DFT results

We ran DFT-LDA on a neutral germanium vacancy in ordered Ti2Ge0.5Si0.5 (P4/mcc, tetragonal) (supercell size: 24 atoms, reference: pure elements) (remark: doubtful: it includes the strain energy of another functional's geometry) and found that its E_f is 3.2 eV.

We ran vdW-DF2 on Ca2AuBi (Fm-3m, cubic) and found that its theoretical VBM–CBM gap is 0.2 eV.

When a neutral Ta-on-Hf antisite in Hf2Ta2C3 (P-1) (35-atom cell) is calculated with HSE, the electronic density of states near the Fermi level (within about 0.4 eV) is 0.237 states/eV per atom.

When the (100) face of TlCuBiCl6 (C2, monoclinic) (slab thickness = 13.8 Å) is calculated with r2SCAN+rVV10 (remark: doubtful: it includes the strain energy of another functional's geometry), the γ_surf is 0.2 J/m^2.

When a neutral Mg vacancy in Mg2LaNi9 (R-3m) (36-atom cell) is calculated with GGA-PBEsol, the electronic density of states near the Fermi level (within about 0.4 eV) is 1.178 states/eV per atom, the net spin magnetization integrated over the cell is 0.001 μ_B and the largest local magnetic moment (spin contribution) is 0.000 μ_B.

We ran BEEF-vdW on YZr2N3 (P-3m1, trigonal) and found that its electronic density of states near the Fermi level (within about 0.2 eV) is 0.276 states/eV per atom.

When Hg substituting for Al in TiAuAl (F-43m) (1 in 8) is calculated with r2SCAN+rVV10 (remark: doubtful: the moment doesn't fit the electron count, so bands are partly filled on this k-mesh), the theoretical widest DOS gap near the Fermi level E_F is 0.575 eV and the theoretical HOMO-LUMO energy gap ΔE_HL is 0.000 eV.

We ran GGA-PBEsol on Co2Cu2Ni3 (P-1, triclinic) and found that its electronic density of states near the Fermi level (within about 0.4 eV) is 1.113 states/eV per atom, its spin polarization near the Fermi level is -63.91 % and its largest local magnetic moment (spin contribution) is 1.671 μ_B.

We ran GGA-PBEsol on a neutral chromium vacancy (next to 2 Cr and 10 Ni) in Cr3Ni5 (Cmmm, orthorhombic) (32-atom simulation cell, Ni-rich chemical potentials) (remark: doubtful) and found that its E_f is 1.7 eV.

We ran optB88-vdW on Si substituting for Ga in Ba2Mg2Ga (P-1) (1 in 6) and found that its electronic density of states near the Fermi level (within about 0.4 eV) is 0.640 states/eV per atom.

When A15 triniobium germanide (Pm-3n, cubic) is calculated with HISS (remark: doubtful: the average over energy may be far from the value at the Fermi level itself, and can even change the other way), the electronic density of states near the Fermi level (within about 0.4 eV) is 0.880 states/eV per atom.

When the (010) surface of YNbN2O (Pmc21) (18.5 Å film) is calculated with HISS, the theoretical VBM–CBM gap is 3.6 eV.

When ZnAlGaSiAs4 (I-4) is calculated with HSE, the cell volume per atom is 22 Å^3/atom.

When Ti4AlGeN2 (P-6m2, hexagonal) is calculated with GGA-PBEsol, the lowest q = 0 optical phonon frequency ν_opt (minus sign if imaginary) is 109.1 cm-1.

We ran r2SCAN+rVV10 on palladium-site zinc (next to 1 In, 6 Pd and 7 Ti) in Ti2Pd3In (P-3m1, trigonal) (1 out of 18) and found that its ΔE_sub is 0.4 eV.

We ran vdW-DF3-opt1 on the (110) surface of RhCu5 (P4/mmm) (7.3 Å film) (remark: doubtful: it includes the strain energy of another functional's geometry) and found that its γ_surf is 2.0 J/m^2.

We ran r2SCAN+rVV10 on Au substituting for In in φ-AgIn2 (I4/mcm) (1 in 16) and found that its electronic density of states near the Fermi level (within about 0.4 eV) is 0.354 states/eV per atom.

When N substituting for S in Rb2Cu2STe (Amm2) (1 in 6) is calculated with GGA-PBEsol, the net spin magnetization integrated over the cell is 1 μ_B and the largest local magnetic moment (spin contribution) is 0.407 μ_B.

When the (001) face of UMoC2 (Pnma, orthorhombic) (slab thickness = 11.0 Å) is calculated with SCAN+rVV10, the electronic density of states near the Fermi level (within about 0.2 eV) is 1.106 states/eV per atom.

We ran GGA-PBEsol on Ti5Ga11 (P4mm, tetragonal) and found that its bulk modulus K is 115 GPa.

We ran r²SCAN on the (110) face of TiNbVIr (F-43m, cubic) (slab thickness = 13.1 Å) and found that its work function φ is 4.4 eV.

When a two-dimensional crystal of ordered GaSe0.5S0.5 (R3m, rhombohedral) (2-layer-thick film) is calculated with DFT-LDA (remark: doubtful), the ionization potential (IP) is 6.1 eV.

We ran r²SCAN on indium-site tin (site 1 of 3) in Ti6TaIn5 (Cmmm, orthorhombic) (10% Sn-doped) and found that its unit-cell edge length a is 4.260 angstrom, its length of lattice vector b is 12.99 angstrom, its cell parameter along the c axis is 8.140 angstrom, its average bond length at the dopant site (12 nearest neighbors) is 3.019 angstrom and its atomic volume change ΔΩ/Ω_0 is 0.338 %.

When SnGeSi4 (I-4m2, tetragonal) is calculated with GGA-PBEsol (remark: doubtful: the gap is so narrow that the bands may be inverted), the electron effective mass m* is 0.26 m₀.